First-principles data

- Ta3W2Al5 (P4/mmm): DFT-LDA volume per atom 15.6 Å^3/atom
- NaLiCo2O4 (P2/m): DFT (PBE) calculated band gap Eg 0.80 eV
- WSeTe, two-dimensional structure, +1.5% uniaxial strain along the shortest lattice vector: Stillinger-Weber (force field) ΔE vs. the undeformed cell 2.405 meV atom⁻¹, in-plane uniaxial stress (+ tensile, − compressive) 1.502 N/m
- V4WCN4 (P3m1), using the Nb4WCN4 cell parameters: DFT (PBEsol) mean nearest-neighbour distance 2.162 Å, average V-site bond length (6 nearest neighbors) 2.222 Å
- AuCu2AsS4 (P-42m): DFT (PBEsol) formation energy -0.10 eV/atom
- SnSe, two-dimensional structure, +4.5% in-plane biaxial strain: DFT (PBE) ionization potential 5.07 eV
- Ba2SrV6O15 (C2): r2SCAN meta-GGA highest spin magnetic moment among all atomic sites 0.960 μ_B
- BaSrAs (I4/mmm): SevenNet-l3i5 (machine-learned potential) elastic modulus C44 8.11 GPa